Compound	Space group	observed	Functional	Remark	Calculated VBM–CBM gap [eV]
orthorhombic SnNiCu$_2$	Pmmn	-	r2SCAN meta-GGA	-	0.0
Li2RaZn2Ge2	R-3m	-	HSE06 hybrid DFT	-	0.0
rhombohedral Rb$_2$PbC$_2$O$_6$	R$\bar{3}$m	-	HSE06 hybrid DFT	-	4.9
rhombohedral IrK$_4$O$_6$	R$\bar{3}$c	-	r2SCAN meta-GGA	-	0.1
orthorhombic Fe$_2$Ge	Pnma	-	HSE06 hybrid DFT	-	0.0
MnRh2Te4	Fd-3m	-	HSE06 hybrid DFT	-	0.7
tetragonal InAu$_4$Ba$_2$Si$_3$	P$\bar{4}$m2	-	r2SCAN meta-GGA	-	0.0
NaCaLaF6	P3	-	HSE06 hybrid DFT	-	9.7
MgV4O10	Pm	-	HSE06 hybrid DFT	-	2.5
15R-SiC	R3m	band gap = 2.9 eV (15R, 300 K)	HSE06 hybrid DFT	-	2.9
rhombohedral ordered CdSe$_{0.25}$S$_{0.75}$	R3m	-	GW (G0W0@r2SCAN)	-	2.0
rhombohedral ordered Ba$_{0.5}$Sr$_{0.5}$F$_2$	R$\bar{3}$m	-	HSE06 hybrid DFT	-	8.7
orthorhombic Ca$_6$Si$_5$N$_2$	Pmmn	-	r2SCAN meta-GGA	-	0.0
monoclinic UNd$_2$Sr$_3$As$_6$	C2/m	-	HSE06 hybrid DFT	4f levels left out	1.2
tetragonal CeSr$_2$F$_8$	I$\bar{4}$2m	-	HSE06 hybrid DFT	-	5.0
tetragonal Cs$_3$Ge$_2$Cl$_7$	I4/mmm	-	HSE06 hybrid DFT	-	1.8
monoclinic PuCaBa$_2$O$_6$	C2/m	-	HSE06 hybrid DFT	-	2.7
orthorhombic calcium metasilicate (CaSiO$_3$)	Imma	-	HSE06 hybrid DFT	-	6.0
tetragonal GaPt$_{12}$Fe$_3$	P4/mmm	-	r2SCAN meta-GGA	-	0.0
cubic sodium tetraselenophosphate	I$\bar{4}$3m	-	HSE06 hybrid DFT	-	2.1
Rb3ReH8	I-42m	-	HSE06 hybrid DFT	-	3.2
monoclinic Ga$_2$Te$_2$S	Cc	-	r2SCAN+rVV10	-	1.8
orthorhombic MoTi$_2$Hf	Immm	-	r2SCAN meta-GGA	-	0.0
chiolite-type Cr$_3$Na$_5$F$_{14}$	-	-	HSE06 hybrid DFT	-	5.1